DFT results

When a Mn-for-Co substitution (12-fold site) in cubic Co21B6Sn2 in Fm-3m, cubic (1 in 21) is calculated with r2SCAN, the density of states within about 0.4 eV of the Fermi level is 0.865 states/eV per atom, the spin polarisation near the Fermi level is -51.01 %, the net spin moment of the cell is 28.42 μB and the largest spin moment on one atom is 3.611 μB.
When a neutral Cr-on-Ti antisite in tetragonal Hf2TiCrN4 in I-4m2, tetragonal (32-atom cell, from the pure elements) is calculated with PBEsol, the defect formation energy is 2.74 eV.
When a neutral Pd-on-P antisite in triclinic MgPd3P in P-1, triclinic (30-atom cell) is calculated with PBEsol, the density of states within about 0.4 eV of the Fermi level is 0.410 states/eV per atom.
We ran TM on a S-for-N substitution (site 3 of 8) in rhombohedral Y2Sc5InN8 in R3m, rhombohedral (1 in 24) and found that its theoretical widest gap near the Fermi level is 0.285 eV and its theoretical gap between filled and empty levels is 0.000 eV.
We ran r2SCAN on a neutral Mg-on-Al antisite (site 1 of 2) in tetragonal MgHf12Al3 in P4/mmm, tetragonal (32-atom cell, from the pure elements) and found that its defect formation energy is 1.29 eV.
When trigonal Be6Cd2Zn4Te11Br in P3m1, trigonal (far pair) is calculated with PBEsol, the interaction energy of the pair (negative for attraction) is -1.104 eV.
We ran r2SCAN+SOC on a neutral C interstitial defect in tetragonal Ba8Bi5Te in I-4, tetragonal (28-atom cell, from the pure elements) (remark: doubtful: it includes the strain energy of another functional's geometry) and found that its defect formation energy is 3.67 eV.
When a free-standing 2D crystal of rhombohedral boron monoselenide (BSe) in R3m, rhombohedral (2 layers) is calculated with HISS, the electron affinity is 2.64 eV.